Calculated properties

Compound	Space group	Functional	Calculated E_g (direct) [eV]
K2TeS3 (potassium thiotellurite)	Cc	LDA	2.320